Crystal; Symmetry; Functional; Formation energy [eV per atom]
Y4PdZn2Al; R-3m; r2SCAN; -0.53
CaY2Ga6; P6/mmm; r2SCAN; -0.70
Tl3Sr4Li; R-3m, rhombohedral; r2SCAN; -0.42
RhNi2Co3; Fddd, orthorhombic; r2SCAN; 0.00
Sr2Ir2Ga2B; C2/m; r2SCAN; -0.67
Al5Ni3Y2; Cmc21, orthorhombic; r2SCAN; -0.58
Ca4NiZn; C2/c; r2SCAN; -0.06
Ir8CoCr2; C2/m, monoclinic; r2SCAN; -0.11
La4Ir2Sn3Ge2; C2/m; r2SCAN; -0.85
ordered Rb1.5Li0.5PaS3; C2/m, monoclinic; r2SCAN+rVV10; -1.76
Ag5Cu3HP4O16; C2/c; r2SCAN+U; -1.54
ZnCeTlSe3; Cmcm, orthorhombic; r2SCAN+rVV10; -1.29
Sn3LaS6; P21/m, monoclinic; r2SCAN+rVV10; -0.95
In5Pd3La2; Cmc21, orthorhombic; r2SCAN; -0.76
CoPd12Cu3; P4/mmm; r2SCAN; -0.04
YNi2Sn2; P4/nmm; r2SCAN; -0.50